First-principles data

When In5GaAs2Sb4 [C2] is calculated with PET-OMAD-S (machine-learned potential), the lowest zone-centre optic mode frequency (negative when imaginary) is 39.42 cm⁻¹.
When Ga2AlP2As [P-3m1] is calculated with PBEsol, the lowest zone-centre optic mode frequency (negative when imaginary) is 67.95 cm⁻¹.
When Sr4As2HBr [R-3m] is calculated with PET-OMAD-S+D3(BJ) (machine-learned potential), the lowest zone-centre optic mode frequency (negative when imaginary) is 51.03 cm⁻¹.
We ran PBEsol on B2NP [Pmn2_1] (pressure: 3 GPa) and found that its lowest zone-centre optic mode frequency (negative when imaginary) is 201.4 cm⁻¹, its directionally averaged lattice thermal conductivity κL at 300 K is 99.30 W/m·K and its lattice thermal conductivity (κxx + κyy + κzz)/3 at 300 K with one isotope per element is 106.3 W/m·K.
When CaMgAsH [P4/nmm] is calculated with LDA+SOC, the lowest zone-centre optic mode frequency (negative when imaginary) is 99.48 cm⁻¹.
We ran r²SCAN+D3(BJ) on Na2BaSrP2 [P-4m2] and found that its lowest zone-centre optic mode frequency (negative when imaginary) is 69.09 cm⁻¹, its relative permittivity εr (electronic contribution, averaged over directions) is 5.628 and its mean long-wavelength refractive index is 2.372.
We ran HSE06 on PtCoSi [P4/nmm] and found that its lowest zone-centre optic mode frequency (negative when imaginary) is 94.66 cm⁻¹.
We ran PET-OMAD-S (machine-learned potential) on MgBePH [P3m1] and found that its lowest zone-centre optic mode frequency (negative when imaginary) is 165.5 cm⁻¹.